With r2SCAN, we obtain for the neutral point defect Ca(Pd) (site 2 of 4) in Ca-Mn-Pd compound Ca₂MnPd₉ (P4/mmm) (supercell of 24 atoms) a mean outward shift of the defect site's first shell of neighbours of 0.062 Å and a largest shift of a host atom of 0.214 Å. With r2SCAN, we obtain for the neutral point defect Va(Sr) (site 2 of 2) in Sr-Bi compound Sr₂Bi₃ (Pnna) (supercell of 40 atoms) a mean outward shift of the defect site's first shell of neighbours of -0.058 Å and a largest shift of a host atom of 0.161 Å. Calculations on the neutral point defect Va(Ge) (4-fold site) in Ba₂Pd₄AuGe₃ (barium palladium gold germanide) (P4̄m2) (supercell of 30 atoms) with r2SCAN yield a mean outward shift of the defect site's first shell of neighbours of 0.340 Å and a largest shift of a host atom of 0.344 Å. Calculations on the neutral point defect Nb(W) (next to 4 Nb and 4 W) in Nb-W compound NbW₃ (Fm3̄m) (supercell of 32 atoms) with r2SCAN yield a mean outward shift of the defect site's first shell of neighbours of 0.016 Å and a largest shift of a host atom of 0.019 Å. Calculations on the neutral point defect Ga(Al) in BaGaAlS₄ (barium gallium aluminum sulfide) (P4/nbm) (supercell of 28 atoms) with r2SCAN yield a mean outward shift of the defect site's first shell of neighbours of 0.026 Å and a largest shift of a host atom of 0.031 Å. Calculations on a neutral Hf-on-Nb antisite in Hf3TiNbN5 (R3m) (40-atom cell) with r2SCAN yield a mean outward shift of the defect site's first shell of neighbours of -0.021 Å and a largest shift of a host atom of 0.124 Å. Calculations on the neutral point defect Va(Y) (site 3 of 4) in Y₄MnGe₈ (yttrium manganese germanide) (Pmm2) (supercell of 26 atoms) with PBEsol yield a mean outward shift of the defect site's first shell of neighbours of -0.132 Å and a largest shift of a host atom of 0.286 Å. With PBEsol, we obtain for a neutral Se vacancy (site 2 of 4) in Ge7S2Se4Te (Cm) (42-atom cell) a mean outward shift of the defect site's first shell of neighbours of -0.146 Å and a largest shift of a host atom of 0.468 Å. With r2SCAN, we obtain for a neutral O vacancy (5-fold site) in Ba2CuWO6 (I4/mmm) (30-atom cell) (remark: doubtful: a label or description may not fit the structure that was computed) a mean outward shift of the defect site's first shell of neighbours of 0.170 Å. With r2SCAN, we obtain for a neutral Bi-on-Hf antisite (site 1 of 2) in Hf4SnC2Bi (P-6m2) (32-atom cell) a mean outward shift of the defect site's first shell of neighbours of 0.170 Å and a largest shift of a host atom of 0.172 Å. With r2SCAN, we obtain for the neutral point defect Va(Cd) (site 2 of 3) in Cd₃HgSe₃Te (P3m1) (supercell of 32 atoms) a mean outward shift of the defect site's first shell of neighbours of -0.141 Å and a largest shift of a host atom of 0.197 Å. With r2SCAN+D3(BJ), we obtain for a neutral Se vacancy (6-fold site) in Ca2Al2Se5 (P-3m1) (36-atom cell) a mean outward shift of the defect site's first shell of neighbours of -0.017 Å and a largest shift of a host atom of 0.042 Å. Calculations on the neutral point defect Va(Te) (next to 4 Hg) in CdHg₃Te₄ (cadmium mercury telluride) (P4̄m2) (supercell of 32 atoms) with r2SCAN yield a mean outward shift of the defect site's first shell of neighbours of -0.132 Å and a largest shift of a host atom of 0.951 Å. Calculations on the neutral point defect Va(Si) (3-fold site) in Y₂Au₂Si₃ (yttrium gold silicide) (P2₁/m) (supercell of 28 atoms) with r2SCAN yield a mean outward shift of the defect site's first shell of neighbours of -0.183 Å and a largest shift of a host atom of 0.292 Å. With r2SCAN, we obtain for a neutral V vacancy in VCr4Al (F-43m) (24-atom cell) a mean outward shift of the defect site's first shell of neighbours of 0.004 Å and a largest shift of a host atom of 0.014 Å. Calculations on the neutral point defect Ca(Hf) in orthorhombic CaHfO₃ (Pnma) (supercell of 40 atoms) with r2SCAN yield a mean outward shift of the defect site's first shell of neighbours of 0.142 Å and a largest shift of a host atom of 0.190 Å. With r2SCAN, we obtain for the neutral point defect Va(N) in Sc₄SnN₂S (P6̄m2) (supercell of 32 atoms) a mean outward shift of the defect site's first shell of neighbours of 0.086 Å and a largest shift of a host atom of 0.090 Å. With r2SCAN, we obtain for the neutral point defect Va(Ti) in Ti-Ru-Al compound TiRu₄Al₃ (I4/mmm) (supercell of 32 atoms) a mean outward shift of the defect site's first shell of neighbours of -0.087 Å and a largest shift of a host atom of 0.112 Å. Calculations on a neutral Zr vacancy (site 1 of 2) in HfZr3N4 (P-6m2) (32-atom cell) with r2SCAN yield a mean outward shift of the defect site's first shell of neighbours of 0.102 Å and a largest shift of a host atom of 0.105 Å. Calculations on the neutral point defect Va(Ti) (site 1 of 2) in NaLaTi₂O₆ (sodium lanthanum titanium oxide) (R3) (supercell of 40 atoms) with r2SCAN yield a mean outward shift of the defect site's first shell of neighbours of 0.036 Å and a largest shift of a host atom of 0.401 Å. With r2SCAN, we obtain for the neutral point defect Va(Ta) (next to 8 Ru, 4 Ta and 2 Ti) in Ti-Ta-Nb-Ru compound Ti₃Ta₂NbRu₆ (P4mm) (supercell of 24 atoms) a mean outward shift of the defect site's first shell of neighbours of -0.020 Å and a largest shift of a host atom of 0.084 Å. With r2SCAN, we obtain for a neutral vanadium-on-W antisite defect (8-fold site) in Ti-V-W compound Ti₂V₂W₃ (R3̄m) (supercell of 28 atoms) a mean outward shift of the defect site's first shell of neighbours of -0.016 Å and a largest shift of a host atom of 0.028 Å. With r2SCAN, we obtain for the neutral point defect Va(Sc) in Sc-Ta-Rh compound Sc₂TaRh₉ (P4/mmm) (supercell of 48 atoms) a mean outward shift of the defect site's first shell of neighbours of -0.090 Å and a largest shift of a host atom of 0.116 Å. Calculations on a neutral Mg vacancy (3-fold site) in RbMg4Sb3 (R-3m) (32-atom cell) with r2SCAN yield a mean outward shift of the defect site's first shell of neighbours of 0.058 Å and a largest shift of a host atom of 0.124 Å.